At the PBEsol ΔSCF on r2SCAN+rVV10 geometries level, a surface Ga atom (bonded to 3 O, and to F of the adsorbate; 1.4 Å below the adsorbate-free surface's top heavy atom) beside intact adsorbed BF3 on amorphous InGaZnO4 with 6.9 OH per nm² (coverage 0.86 per nm²) (remark: its lab check passed, but had no case like this; one small patch, and a learned potential made the glass; the surface is metastable, as it has a lower form; partly dissociated, with a bond stretched by over 18%; its calibration, in a metal, may not carry over; a bond of the surface opens) shows a binding energy E_b of the gallium 2p3/2 level with respect to the vacuum level of the surface without adsorbates (calibrated to one measured line) of 1122.51 eV.